First-principles data

Task: estimate the hybrid DFT (HSE06) result for K3Sc2TiTe6 in C2/m.
Answer: calculated least direct gap 1.59 eV and calculated band gap with spin-orbit coupling 1.28 eV